According to r²SCAN+U, the (001) surface of Na4Mn2Si3O10 (C2/c) has an ionization energy of 4.28 eV.

According to r2SCAN meta-GGA, the (120) Ag$_2$GeO$_3$ surface (#19) has an ionization energy of 5.90 eV.

At the r2SCAN meta-GGA level, the (100) AlGdF$_6$ surface (#225) shows an ionization energy of 9.82 eV.

At the r²SCAN+rVV10 level, the (201) As$_2$TeSe$_2$ surface (#12) shows an ionization energy of 5.29 eV.

According to r²SCAN+rVV10, the (001) Bi$_2$PbSr$_7$O$_2$ surface (#139) has an ionization energy of 2.83 eV.

At the r2SCAN meta-GGA level, the (100) surface of LuZnGaO4 (C2/m) shows an ionization energy of 6.82 eV.

At the r2SCAN meta-GGA level, the (310) GaZnAgS$_3$ surface (#20) shows an ionization energy of 6.13 eV.

At the r²SCAN+rVV10 level, the (001) InAsSe surface (#62) shows an ionization energy of 5.43 eV.

At the r2SCAN meta-GGA level, the (0001) ThNF surface (#166) shows an ionization energy of 4.21 eV.

At the r²SCAN+rVV10 level, the (010) surface of AgCdGaTe3 (Cm) shows an ionization energy of 5.33 eV.

According to r²SCAN+rVV10, the (010) BiRbO$_2$ surface (#15) has an ionization energy of 3.88 eV.

At the r2SCAN meta-GGA level, the (110) IrZrSb surface (#216) shows an ionization energy of 4.15 eV.

At the r2SCAN meta-GGA level, the (010) AlGa$_3$O$_6$ surface (#2) shows an ionization energy of 7.20 eV.

According to r²SCAN+rVV10, the (130) beta-YbLaS$_3$ surface has an ionization energy of 5.04 eV.

At the r2SCAN meta-GGA level, the (100) olivine-type SnMg$_2$S$_4$ surface shows an ionization energy of 6.86 eV.

According to r²SCAN+rVV10, the (010) CdMg$_3$Se$_4$ surface (#31) has an ionization energy of 6.44 eV.

According to r2SCAN meta-GGA, the (100) In$_2$HgO$_4$ surface (#227) has an ionization energy of 5.98 eV.

According to r²SCAN+U, the (010) FeKF$_4$ surface (#63) has an ionization energy of 6.82 eV.

According to r2SCAN meta-GGA, the (100) Fe$_2$Ge$_3$O$_8$ surface (#12) has an ionization energy of 4.03 eV.

At the r2SCAN meta-GGA level, the (100) surface of TlAgS (Pnma) shows an ionization energy of 3.92 eV.

According to r2SCAN meta-GGA, the (010) monoclinic BiSrO$_3$ surface has an ionization energy of 5.20 eV.

At the r²SCAN+rVV10 level, the (100) surface of Hg2CdS3 (Cmc21) shows an ionization energy of 5.53 eV.

At the r²SCAN+D4 level, the (0001) hexagonal GeSb$_2$Te$_4$ surface (#166) shows an ionization energy of 5.03 eV.

At the r2SCAN meta-GGA level, the (0001) MgBa$_2$C$_6$O$_6$N$_6$ surface (#148) shows an ionization energy of 5.34 eV.